Calculated properties

Formula; Symmetry; System; Functional; Result
Rb₂TlBr₃; Immm, orthorhombic; lattice fixed to that of K₂TlBr₃; HSE06+BSE; "Eb^exc of the direct-exciton ground state 0.893 eV; spectral position of the lowest-energy bright exciton 3.600 eV; index of refraction n at a wavelength of 589 nm accounting for electron-hole attraction 2.152"
AgPd₂Zn; Fm3̄m, cubic; starting from the I4/mmm structure; r2SCAN+SOC; cell volume per atom 15 Å^3/atom
UPdSb₂; P4/nmm, tetragonal; biaxially strained by +3% in the (001) plane, cell otherwise fixed; HSE12s; "N(E) within ~0.4 eV of EF 0.418 states/eV per atom; largest local magnetic moment (spin contribution) 2.060 μ_B"
Li₅PSe; P4/mmm, tetragonal; -; MACE-MPA-0 (machine-learned potential); min. optical phonon freq. at Γ (imag. as negative) 92.86 cm-1